[DFT-PBEsol] Sn2SiGe3 (P3m1), neutral V_Sn defect (site 2 of 2), 24-atom cell, μi = μi(pure element): defect formation energy = 2.2 eV
[DFT (LDA)] cubic perovskite RbCaF3, neutral V_Rb defect, 40-atom cell, μi = μi(pure element) (remark: doubtful: it includes the strain energy of another functional's geometry): defect formation energy = 6.8 eV